Calculated properties

A film, in (101̄0) orientation, of TaNb₂N₃ (film thickness ca. 7 Å, Miller–Bravais indices {11-20} in the hexagonal parent, C substitution at the outermost N positions) was studied in PBE, where its mean nearest-neighbour distance equals 2.153 Å, its thickness between the outermost atoms equals 5.821 Å and its minimum distance d_min from a substitution site to any atom in the rest of the slab equals 2.052 Å. Within PBEsol, a (1 1 0) slab of NbAs (I4₁md) (slab thickness = 7.3 Å) is found to have a mean nearest-neighbour distance of 2.531 Å, a film thickness measured between the outermost atomic centers of 6.334 Å and a closest atom–atom distance of 2.458 Å. Within PBEsol, a (1 0 0) slab of Cu₃Se₂ (P4̄2₁m) (slab thickness = 9.4 Å) is found to have a mean nearest-neighbour distance of 2.338 Å, a film thickness measured between the outermost atomic centers of 9.132 Å and a closest atom–atom distance of 2.296 Å. Within PBEsol, the (11-20) surface of CdHgSSe (R3m) (6.4 Å film) is found to have a mean nearest-neighbour distance of 2.517 Å, a film thickness measured between the outermost atomic centers of 4.667 Å and a closest atom–atom distance of 2.468 Å. Within PBEsol, the (100) surface of Ni4As3Bi (Imm2) (5.5 Å film) is found to have a mean nearest-neighbour distance of 2.335 Å, a film thickness measured between the outermost atomic centers of 4.117 Å and a closest atom–atom distance of 2.231 Å. A (1 0 0) slab of orthorhombic MgGeN₂ (slab thickness = 13.7 Å) was studied in PBEsol, where its mean nearest-neighbour distance equals 1.875 Å, its film thickness measured between the outermost atomic centers equals 12.11 Å and its closest atom–atom distance equals 1.755 Å. Within PBEsol, a (112̄0) slab of CsNdTe₂ (R3̄m) (slab thickness = 4.6 Å) (remark: not the ground state) is found to have a mean nearest-neighbour distance of 3.203 Å, a film thickness measured between the outermost atomic centers of 2.939 Å and a closest atom–atom distance of 3.005 Å. Within PBEsol, a (1 0 0) slab of MgZn₂O₃ (C2) (slab thickness = 9.7 Å) is found to have a mean nearest-neighbour distance of 1.927 Å, a film thickness measured between the outermost atomic centers of 8.085 Å and a closest atom–atom distance of 1.852 Å.